Formula; Case; Theory; Shortest O-Rh distance (adsorbate O, surface Rh) [Å]
atomic oxygen adsorbed on rhodium (111) with oxygen preadsorbed at 9.9 atoms/nm²; surface cell area 1.01 nm²; rev-vdW-DF2; 1.96